Calculated properties

Mo₂VRh (P4/mmm) was studied in DFT (LDA), where its N(E) within ~0.2 eV of EF equals 1.066 states/eV per atom and its mean Fermi speed equals 2.991 10⁵ m/s. Within r2SCAN+SOC, NbFePt2 (P4/mmm) is found to have a N(E) within ~0.2 eV of EF of 0.859 states/eV per atom, a highest spin moment of any atom of 2.550 μ_B and a magnitude of the largest atomic orbital magnetic moment of 0.060 μ_B. Within DFT-PBEsol, NbTa (Cmmm) (on the lattice of NbMo) is found to have a N(E) within ~0.2 eV of EF of 1.290 states/eV per atom, a mean Fermi speed of 5.796 10⁵ m/s, an intraband plasma frequency ωp (isotropic average) of 9.523 eV and a mean ρ0 × λ over crystal directions of 3.929 10⁻¹⁶ Ω m². Within DFT-r2SCAN, KInSe (Cmcm) (on the lattice of KAuSe) is found to have a N(E) within ~0.2 eV of EF of 0.340 states/eV per atom. Within LAK, Ta₃Pd (Cmmm) is found to have a N(E) within ~0.2 eV of EF of 0.902 states/eV per atom and a mean Fermi speed of 4.083 10⁵ m/s. Experimentally, unstrained TiSi2 (Fddd) has a plasma energy of 4.2 eV (optical). C54-TiSi₂ (-1.6% biaxial strain in the (100) plane) was studied in DFT-PBEsol, where its N(E) within ~0.2 eV of EF equals 0.350 states/eV per atom, its intraband plasma frequency ωp (isotropic average) equals 5.177 eV, its mean ρ0 × λ over crystal directions equals 12.24 10⁻¹⁶ Ω m², its strain energy equals 8.972 meV atom⁻¹ and its average of the two in-plane principal stresses (tension taken as positive) equals -6.760 GPa. Sc₄NiCu₃ (P4/mmm) was studied in WC+SOC, where its N(E) within ~0.2 eV of EF equals 0.753 states/eV per atom. ScCoFeGe₂ (I4̄m2) (-1.5% biaxial strain in the (001) plane) was studied in DFT-PBEsol, where its N(E) within ~0.2 eV of EF equals 0.725 states/eV per atom, its strain energy equals 4.996 meV atom⁻¹ and its average of the two in-plane principal stresses (tension taken as positive) equals -3.379 GPa. Within HISS, AlHf₄N₄ (I4/m) (on the lattice of ScHf4N4) is found to have a N(E) within ~0.2 eV of EF of 0.226 states/eV per atom. Within DFT-r2SCAN, YCdCu (I4mm) is found to have a N(E) within ~0.2 eV of EF of 0.602 states/eV per atom, a mean Fermi speed of 5.257 10⁵ m/s, an intraband plasma frequency ωp (isotropic average) of 5.099 eV, an intraband plasma energy for polarisation parallel to the basal plane of 5.162 eV, a Drude ħω_p (c-axis component) of 4.969 eV and a mean ρ0 × λ over crystal directions of 12.03 10⁻¹⁶ Ω m². Within revTPSS, AuGePSe (R3m) is found to have a N(E) within ~0.2 eV of EF of 0.182 states/eV per atom and a mean Fermi speed of 4.361 10⁵ m/s. Within TPSS, Ni₂B (I4/mcm) (+2.4% uniaxial strain along [001]) is found to have a N(E) within ~0.2 eV of EF of 0.581 states/eV per atom.